Calculated properties

Calculations on ordered Zn₀.₂Cd₀.₈Se in I4̄ with DFT-LDA yield a hole mass (harmonic mean over directions) of 0.102 m_e.
With r²SCAN, we obtain for Cs2ZrBr6 in P-3m1 (remark: doubtful) a hole mass (harmonic mean over directions) of 1.513 m_e.
With r²SCAN, we obtain for the zinc zirconium titanium nitride Zn₃Zr₂TiN₆ in C2/m a hole mass (harmonic mean over directions) of 0.540 m_e.
Calculations on Mg₆S₄SeTe in Cm with GLLB-SC (remark: doubtful) yield a hole mass (harmonic mean over directions) of 1.023 m_e.
With r2SCAN+D4, we obtain for SrZn2O3 in Immm a hole mass (harmonic mean over directions) of 1.036 m_e.
With AK13, we obtain for Cd₄OSe₃ in P4̄3m a hole mass (harmonic mean over directions) of 0.418 m_e.
With r²SCAN, we obtain for the potassium sodium thallium bromide KNaTl₂Br₄ in P2/m a hole mass (harmonic mean over directions) of 0.893 m_e.
With r²SCAN, we obtain for the Ba-Sr-Ag-Bi compound BaSrAgBi in F4̄3m (remark: doubtful: the gap is so narrow that the bands may be inverted) a hole mass (harmonic mean over directions) of 0.184 m_e.
Calculations on Sc2In3N5 in Imm2 with optB88-vdW yield a hole mass (harmonic mean over directions) of 0.714 m_e.
With GGA-PBEsol, we obtain for AlGa₂PSb₂ in I4̄m2 a hole mass (harmonic mean over directions) of 0.114 m_e, a shear modulus (Hill average) of 34.36 GPa, a Young's modulus (Hill average) of 86.60 GPa, an elastic constant C11 of 112.4 GPa and an elastic constant C12 of 23.05 GPa.
With r2SCAN+D4, we obtain for the barium aluminum telluride BaAl₂Te₄ in Cccm a hole mass (harmonic mean over directions) of 0.637 m_e.
Calculations on the yttrium lithium oxide YLiO₂ in R3̄m with EV93 yield a hole mass (harmonic mean over directions) of 1.452 m_e and a median energy of the optical transitions of 9.039 eV.